Task: estimate the r2SCAN result for neutral V_In (9-fold site) in IrIn5 in I4/mcm, no. 140 (24-atom simulation cell).
Answer: density of states within about 0.4 eV of the Fermi energy 0.363 states/eV per atom